{"formula": "TiN(100) (clean surface)", "case": "reaction [C2H5O]* + MoF6 → F* + [C2H5O]MoF5 at a full inhibitor layer of ethanol (bound by EtOH → C2H5O* + ½ H2; 6.7 per nm²), 1.78 nm² supercell", "xc": "r²SCAN+rVV10", "remark": "not checked against measurements; other bonds change too", "reaction energy (from the separated reactants to the adsorbed products) [eV]": -1.60, "reaction energy (from the separated reactants to the separated products) [eV]": -0.20}